[r²SCAN+rVV10] Zn₂Al₃Sb₃Te₂ in Imm2: shear modulus = 29 GPa, Young modulus = 74 GPa
[DFT-r2SCAN] HfNb3N6 in P21/m: magnetization M = 0.00 μB per atom
[DFT-r2SCAN] Li₂SbF₅ in Cm: density = 3.48 g/cm3, formation energy with respect to competing phases = 24 meV per atom, E_coh = 4.07 eV/atom
[DFT-r2SCAN] Ti4Os5Ge in P21/m: shear modulus = 147 GPa, Young modulus = 374 GPa
[the study of a defect (r²SCAN+rVV10, against HSE06's band edges)] Cs₂Au₂TiTe₄ in P4₂/mcm, interstitial H: defect formation energy at mid-gap under the most favorable growth conditions = 1.89 eV
[DFT-r2SCAN] NaGd₂Os₅Si₅ in P4/nmm: bulk modulus B0 = 112 GPa
[DFT-r2SCAN] Na₃LuY₂(P₂S₆)₃ in P-1: high-frequency dielectric constant ε∞ (r2SCAN) = 5.06
[DFT-HSE06] LiBaPdAlS₄ in I-4: volume = 21.6 Å^3/atom
[r²SCAN+U] Ni(HCO₃)₂ in P2₁/c: density = 3.00 g/cm3, formation energy with respect to competing phases = 14 meV per atom
[r²SCAN+rVV10] ZnInSbTe in Pmn2₁: ΔEf = -0.34 eV/atom
[DFT-r2SCAN] Fe₂Al₂Ge(010) in C2/m: γ_surf = 1.46 J m⁻²
[DFT-r2SCAN] neodymium aluminum oxide in Cmcm: shear modulus = 65 GPa, Young modulus = 167 GPa
[DFT-r2SCAN] TlSi₂₄As₈ in P-3m1: density = 3.13 g/cm3, formation energy with respect to competing phases = 39 meV per atom, E_coh = 4.18 eV/atom, electronic DOS g(EF) = 0.18 per eV per atom
[DFT-r2SCAN] Sc₆V₂₆C₂₇ in Pm-3m: volume = 10.2 Å^3/atom
[HSE06+D3] 9R-SiC in R3m: ΔEf = -0.35 eV/atom; vs measured: SiC (3C, F-43m): formation enthalpy -62.7 kJ/mol (298 K)
[DFT-r2SCAN] Li3Ti3Ta5Ir8Si8 in R3m: bulk modulus B0 = 208 GPa